First-principles data

Crystal & Case & Functional & Remark & Result \\
\hline
polar orthorhombic (Pca21) Hf0.5Zr0.5O2 with Ca on 3.12% of the cation sites and compensating vacancies on 1.56% of the O sites & (001) film at +1% biaxial strain, one quasi-random Zr16Hf15CaO63 cell, lowest unconstrained path found for polarization reversal in 32 formula units & r2SCAN+rVV10 & - & saddle-point volume per cation site 34.35 Å³; calculated band gap (at the transition state) 4.05 eV \\
tetragonal polymorph of Hf$_{0.5}$Zr$_{0.5}$O$_2$ (P42/nmc) with 6.25% of its cation sites taken by Al and 3.12% by W & relaxed lattice parameters and positions (zero stress), one Zr$_{15}$Hf$_{14}$Al$_2$WO$_{64}$ SQS, no configurational averaging & r2SCAN+rVV10 & the tetragonal cell is distorted, and is tetragonal only on average & volume per cation site 33.37 Å³ \\
t-phase (P42/nmc) HfO$_2$ with an uncompensated O-vacancy concentration of 4.69% of O sites & Hf$_{32}$O$_{61}$ supercell, cell shape and volume relaxed to zero stress & r2SCAN+rVV10 & - & volume per cation site 32.75 Å³ \\
rs-Al$_{0.75}$Sc$_{0.25}$N with 16.7 cation% In & relaxed lattice parameters and positions (zero stress), one Al$_{28}$Sc$_{12}$In$_8$N$_{48}$ SQS, no configurational averaging & r2SCAN+rVV10 & - & volume per cation site 19.65 Å³ \\
planar-constrained hexagonal h-AlN with 25% of the cations replaced by La & relaxed lattice parameters and positions (zero stress), one Al$_{36}$La$_{12}$N$_{48}$ SQS, no configurational averaging & r2SCAN+rVV10 & - & volume per cation site 25.00 Å³; c/a lattice parameter ratio 1.335 \\
AlN (wurtzite), Sc content 25% of cation sites & (0001) epitaxial film, biaxial strain of -3%, alloy modelled by one Al$_{36}$Sc$_{12}$N$_{48}$ SQS, spatially uniform P reversal passing through hexagonal BN-like layers & r2SCAN+rVV10 & - & saddle-point volume per cation site 19.60 Å³; c/a ratio at the transition state 1.485; calculated band gap (at the transition state) 2.19 eV \\
HfO$_2$ (polar orthorhombic, Pca2_1) co-doped with Y on 12.5% and Ge on 6.25% of cation sites, with charge-compensating vacancies on 3.12% of the O sublattice & σ = 0, one Hf$_{26}$Y$_4$Ge$_2$O$_{62}$ SQS supercell, coherent polarization reversal with polar/spacer layer exchange & r2SCAN+rVV10 & - & saddle-point volume per cation site 33.91 Å³; calculated band gap (at the transition state) 4.25 eV \\
GaN (wurtzite), Er content 4.17% of cation sites & 0 GPa, one Ga$_{46}$Er$_2$N$_{48}$ quasirandom supercell, lowest of the unconstrained ferroelectric switching paths found, 48 formula units & r2SCAN+rVV10 & 4f levels left out & saddle-point volume per cation site 23.67 Å³; c/a ratio at the transition state 1.652; calculated band gap (at the transition state) 2.17 eV \\
tetragonal (P42/nmc) ZrO$_2$ doped with Ta on 12.5% of the cation sites and charge-compensating vacancies on 3.12% of the cation sites & relaxed lattice parameters and positions (zero stress), one Zr$_{27}$Ta$_4$O$_{64}$ SQS, no configurational averaging & r2SCAN+rVV10 & - & volume per cation site 33.47 Å³ \\
Hf$_{0.5}$Zr$_{0.5}$O$_2$ (polar orthorhombic, Pca2_1) co-doped with Gd on 6.25% and Ga on 6.25% of cation sites, with charge-compensating vacancies on 3.12% of the O sublattice & 0 GPa, one Hf$_{14}$Zr$_{14}$Gd$_2$Ga$_2$O$_{62}$ quasirandom supercell, lowest of the unconstrained ferroelectric switching paths found, 32 formula units & r2SCAN+rVV10 & 4f levels left out & saddle-point volume per cation site 33.57 Å³; calculated band gap (at the transition state) 3.90 eV \\
rs-GaN with 41.7 cation% In & relaxed lattice parameters and positions (zero stress), one Ga$_{28}$In$_{20}$N$_{48}$ SQS, no configurational averaging & r2SCAN+rVV10 & - & volume per cation site 22.24 Å³ \\
AlN (wurtzite), Nd content 25% of cation sites & 0 GPa, one Al$_{36}$Nd$_{12}$N$_{48}$ quasirandom supercell, lowest of the unconstrained ferroelectric switching paths found, 48 formula units & r2SCAN+rVV10 & 4f levels left out & saddle-point volume per cation site 25.10 Å³; c/a ratio at the transition state 1.581; calculated band gap (at the transition state) 2.68 eV \\
wurtzite Al0.67Sc0.33N with B on 8.33% of the cation sites & (0001) film at -1% biaxial strain, one quasi-random Al28Sc16B4N48 cell, uniform polarization reversal through the layered hexagonal structure & r2SCAN+rVV10 & - & saddle-point volume per cation site 20.39 Å³; c/a ratio at the transition state 1.420; calculated band gap (at the transition state) 1.80 eV \\
t-phase (P42/nmc) HfO$_2$ with Zr dopants on 50% of cation sites filling adjacent cation planes in turn, planes normal to c in the polar phase & Hf$_{16}$Zr$_{16}$O$_{64}$ supercell, cell shape and volume relaxed to zero stress & r2SCAN+rVV10 & - & volume per cation site 33.26 Å³ \\
tetragonal polymorph of Hf$_{0.5}$Zr$_{0.5}$O$_2$ (P42/nmc) with 6.25% of its cation sites taken by Al and 6.25% by Ta & film constrained in plane to the (001) net of the polar phase, biaxially strained by -2%, own lowest-energy orientation, alloy modeled by one Hf$_{14}$Zr$_{14}$Al$_2$Ta$_2$O$_{64}$ SQS & r2SCAN+rVV10 & the tetragonal cell is distorted, and is tetragonal only on average & volume per cation site 33.13 Å³; mean in-plane stress (tensile positive) -3.7 GPa \\
polar orthorhombic (Pca2_1) HfO$_2$, Y on 6.25% of cation sites, compensating O vacancies on 1.56% of O sites, uncompensated O vacancies on 1.56% of O sites & 0 GPa, one Hf$_{30}$Y$_2$O$_{62}$ quasirandom supercell, lowest of the unconstrained ferroelectric switching paths found, 32 formula units & r2SCAN+rVV10 & - & saddle-point volume per cation site 33.09 Å³; calculated band gap (at the transition state) 1.64 eV \\